Simulation summary

| Formula | Space group | System | Theory | N(E) within ~0.4 eV of EF [states/eV per atom] |
|---|---|---|---|---|
| TiIrSi | No. 62 | 15 GPa | TASK | 0.555 |
| VTeS | No. 10 | ISPIN = 1 | HISS | 0.258 |